Simulation summary

Formula	Space group	System	Method	Volume [A^3/atom]
ordered Mg0.25Hg0.75S	No. 215	-	r2SCAN+rVV10	24.9
Pb2ScNbO6	P4/mmm	-	r²SCAN	13.4
WOI4	No. 87	-	r2SCAN+rVV10	30.9
Li2CaI4	No. 12	-	rev-vdW-DF2	35.9
ordered Bi2Te0.75S2.25	No. 6	-	vdW-DF2	31.9
Pb4GeSn3	Amm2	-2.4% biaxial strain in the (010) plane	r²SCAN	35.8
Pt2Ge	No. 139	-	LDA	16.1
Cd2HgZnSe4	P-4m2	-	PET-OMAD-S (machine-learned potential)	26.8
YNi2Zn3	P6/mmm	-	r²SCAN	15.0
Nb2Zr4B3C	No. 5	-	GGA-PBEsol	15.3
HfTi2SiC4	No. 156	-	r²SCAN	13.0
HfSnTiSe6	No. 8	-	rVV10	26.0